Computed values

1. Si(110), with one H on each top Si atom, etch step (*Si)(*SiH)2SiF + HF(g) + HF(g) → (*Si)(*SiH)SiF2 + *SiH2 + HF(g) (HF breaking the Si-Si chain bond, with a second HF as the proton's relay), 1.25 nm² cell: r²SCAN+rVV10 (remark: this method missed its lab check on barriers; a lower path may exist) ΔE‡ relative to the adsorbed reactants 2.01 eV, ΔE_TS vs. isolated reactants 1.27 eV, E_a,rev (from adsorbed products) 1.96 eV
2. α-cristobalite SiO2(101) with 4.9 Si-CH3 per nm², etch step (*O)3Si(CH3) + HF(g) → (*O)3SiF + CH4(g) (HF replacing CH3), 1.63 nm² cell: rev-vdW-DF2//r²SCAN+rVV10 (remark: r2SCAN+rVV10 missed its lab check on barriers) intrinsic barrier from the adsorbed state 1.93 eV, ΔE_TS (relative to the separated reactants) 1.50 eV, reverse activation barrier relative to the adsorbed products 3.11 eV